DFT results

With r²SCAN, we obtain for a neutral erbium vacancy (VEr) in ErPt$_2$Si$_2$ (P4/nmm) (erbium chemical potential at its upper limit) a formation enthalpy of 4.27 eV.